Computed values

DFT (PBEsol) run on Zr3Fe2Cu [P4/mmm] finished: energy of formation = -0.21 eV/atom